When Cu_2 on Cl-terminated Si(100)-(2×1), one Cl per dimer atom (most stable cluster geometry obtained, surface reaction not included) is calculated with r2SCAN+rVV10 (remark: this method missed its lab check; an atom lies within the surface; includes the cost of raising sunken adatoms to the surface; rests on an intact structure that is metastable against reacting with the surface), the cluster binding energy per atom vs. separated adatoms on the surface (positive = bound) is 0.26 eV and the ΔE for detaching one adatom to infinite separation on the surface is 0.52 eV.